When the Ti vacancy on Si/Ti-terminated C54 TiSi2(100) (ideal cut, with a the shortest axis and c the longest) is calculated with DFT-PBEsol (remark: the same calculation in r2SCAN missed its lab check on pure metals' adatoms; a lower path may exist; may depend on the cell's size; may not be converged with the cell's size; this ideal face wouldn't be stable in equilibrium), the energy barrier to migration parallel to [0-11] is 1.34 eV and the saddle-point energy for migration along [0-11] relative to the path's lowest metastable state is 0.97 eV.
We ran r2SCAN+rVV10//rev-vdW-DF2 on RuCl2(CO)3 adsorbed on Ru(0001) precovered with 3.9 Cl per nm² (1.02 nm² cell) (remark: the same calculation in rev-vdW-DF2 missed its lab check on clean surfaces; the layer rearranges into a higher form than its reference, and a lower one may exist; an adsorbed state may be short-lived; it may split as it lands) and found that its ΔΔE_ads vs. clean surface (positive = weaker binding) is 0.89 eV.
When vacancy–substitutional complex V_S–Al_Mo in a freestanding 2H-MoS2 sheet is calculated with DFT-HSE06 (remark: such sites, shapes and spins missed their lab check), the nearest-neighbor distance of the Al atom (to S) in the -1 charge state is 2.29 Å, the q_Bader(Al), charge state -1 is 2.35 e, the net magnetic moment from spin at q = -2 is 1 Bohr magnetons, the nearest-neighbor distance of the Al atom (to S) in the -2 charge state is 2.29 Å and the q_Bader(Al), charge state -2 is 2.35 e.
We ran DFT-r2SCAN on polar orthorhombic (Pca21) HfO2 with Se on 3.12% of the anion sites (stress-free, Hf32O62Se2 cell) and found that its mean static k value at fixed strain is 24.0, its static k value along the long a-axis at fixed strain is 21.0, its static dielectric constant along b at fixed strain is 24.7 and its static relative permittivity ε_r along the polar c-axis at constant strain is 26.3.
When an O atom (bonded to 4 In; to 3 In without the defect; 3.24 Å from the defect) at interstitial H (charge +1; as a hydroxyl; nearest metals In at 2.7 Å, Zn at 2.9 Å, In at 3.0 Å, Zn at 3.0 Å and In at 3.0 Å) in amorphous oxide with a metal composition of In:Ga:Zn = 2:2:1 is calculated with DFT-r2SCAN (remark: such values missed their lab check; a learned potential made the glass; includes a lasting rearrangement of the glass), the ¹⁷O NMR quadrupolar coupling parameter C_Q is 2.49 MHz and the η (EFG) is 0.36.
When B on Ga's site next to Ca on Ga's site in wurtzite GaN in P63mc (charge 0, spin 1/2, about Cs symmetry, nucleus: Ca with 4 N at 2.22 to 2.29 Å, part of the defect, 3.14 Å from the atom with the most spin) is calculated with PBEsol on HSE06 geometries, the ⁴³Ca nuclear quadrupole coupling constant is -1.69 MHz and the spin density integrated over the atom's Voronoi cell is 0.001 electrons.
When the band of the O-H stretch of weakly hydrogen-bonded OH bonded to Si (the lower in wavenumber of 2 such; 4 modes per cell) on α-cristobalite SiO2(101) with 4.9 single silanols per nm² (1.6 nm² cell) is calculated with r2SCAN+rVV10 (remark: not checked against measurements), the integrated IR absorption intensity per cell, polarised along the surface normal is 74 km/mol.
We ran DFT-r2SCAN on an O atom (bonded to 1 In and 2 Ga; 3.60 Å from the defect) at interstitial H (charge +1; as a hydroxyl; nearest metals Ga at 2.4 Å, In at 2.6 Å, Zn at 2.7 Å, Ga at 2.9 Å and Zn at 3.4 Å) in low-density a-InGaZnO4 model with ρ = 5.24 g·cm⁻³ (remark: such values missed their lab check; a learned potential made the glass) and found that its ¹⁷O NMR quadrupolar coupling parameter C_Q is 5.25 MHz and its η (EFG) is 0.28.
We ran HSE06//r2SCAN+rVV10 on the removal of one surface atom as SiF4(g) on rearranged form of amorphous Si3N4 with F and NH, after adsorbing 1.7 HF per nm² (1.16 nm² cell) (remark: not checked against measurements; a rebuilt layer, which a real surface needn't reach; an upper bound; one patch of a glass that a learned potential made) and found that its lowest removal energy found among the sites, with any ligands supplied by the surface is 5.86 eV.
When the third transition state in the aqueous oxidation of the Si-Si bond of Si(SiH3)3-SiH3 (a cluster model of silicon) by H2O2 with HF (3 further explicit waters, etchant at 1 mol/L, its parts already together, multistep oxidation; at this point: Si-O forms, O-O breaks and H transfer) is calculated with ωB97M-V/SMD//B3LYP-D4, the Wiberg bond index of the Si–Si bond to the leaving group is 0.14, the IAO partial charge of the central Si is -0.48 e, the IAO atomic charge on the departing Si atom is 1.04 e and the Wiberg bond order (WBO) of the forming silicon–oxygen bond is 0.15.
When the gas-phase protolysis Pt(CH3)2(NH2)Cp + NH3 → Pt(CH3)(NH2)2Cp + CH4 is calculated with PBE0-D3(BJ)//ωB97X-D3(BJ) (remark: the same calculation in ωB97M-V missed its lab check on transition metals' reaction enthalpies), the ΔH_r(T = 298 K) is 29.9 kJ mol⁻¹.
When perovskite CaTiO3 with 2 Na for Ca and 1 O vacancy in 8 formula units (lowest arrangement found, stress-free, space group P1, pseudocubic axes a ≤ b ≤ c) is calculated with r2SCAN+rVV10 (remark: not checked against measurements; the perovskite cell's tilts and polarity may come from its cation order; the cell is polar, so this may be a frozen ferroelectric's response; includes local shifts around the defects), the P_ionic from formal oxidation states is 13.8 μC/cm².
We ran r2SCAN+rVV10 on the band of the antisymmetric Si-O stretch of O bonded to C and Si (one mode per cell) at the reacting site after the step O-H* + SiPh(OMe)3 → O-SiPh(OMe)2* + MeOH on hydroxyl-covered (0001) face of alpha-Al2O3 with 15.3 bridged OH groups/nm² (1.4 nm² cell) (remark: the product may have lower forms) and found that its average interatomic distance in the bonds that stretch is 1.653 Å, its bond-projected interatomic force constant in Cartesian coordinates is 22.0 eV/Å² and its participation of the named motion in the band is 66 %.
When an ordered monolayer of the phosphonic acid C7H9O3P (R-PO(OH)2 → RPO3H* + ½ H2, R = benzyl) on bare Al(111) surface (3.63 molecules per nm², 1 per cell) is calculated with rev-vdW-DF2 (remark: this kind of calculation missed its lab check; such tilts were far too large), the cant angle of the chains from the surface normal is 47 °.
We ran HSE06 on r2SCAN geometries on an O atom (bonded to 1 In and 3 Ga; 2.42 Å from the defect) at interstitial H (charge -1; as a hydroxyl; nearest metals Ga at 2.3 Å, Zn at 2.6 Å, Ga at 2.6 Å, In at 2.8 Å and Zn at 2.9 Å) in amorphous oxide with a metal composition of In:Ga:Zn = 1:4:1 (remark: such values missed their lab check; a learned potential made the glass; metals trap two of the electrons, and in HSE06 such forms are almost never as stable as charge +1; includes a lasting rearrangement of the glass) and found that its ¹⁷O NMR quadrupolar coupling parameter C_Q is -2.66 MHz.
When a Ga atom (with a share of the trapped electrons; neighbours O at 1.89, 1.95 and 1.97 Å; nearest metal Ga at 2.52 Å; 1.97 Å from the defect) at an O vacancy holding one H (charge -1; as H on metal; the missing O was bonded to 1 In and 2 Ga; nearest metals Ga at 1.3 Å, Ga at 2.0 Å, In at 2.2 Å, Ga at 3.5 Å and Ga at 3.6 Å) in amorphous InGaO_x (In/Ga = 1/5) is calculated with r2SCAN ΔSCF (remark: not checked against measurements; a learned potential made the glass; metals trap two of the electrons, and in HSE06 such forms are almost never as stable as charge +1; without the cell's charged background, about 0.2 eV higher per unit of positive charge), the Ga 2p XPS binding energy shift vs. the mean over Ga atoms in the defect-free film is -1.17 eV.